Calculated properties

[GGA-PBEsol] Pb2ZrTiO6 in Pmm2, -4.5% uniaxial strain along [010]: calculated smallest direct gap = 2.312 eV